Calculated properties

When AgMnCl3 (R-3) is calculated with r²SCAN+U, the calculated band gap is 3.19 eV.
When Ag3CuSe3 (C2/m) is calculated with HSE06, the calculated band gap is 0.00 eV.
When YScNiPt (F-43m) is calculated with r²SCAN, the calculated band gap is 0.00 eV.
We ran r²SCAN on Zr2IrSi2 (P4/mbm) and found that its calculated band gap is 0.00 eV.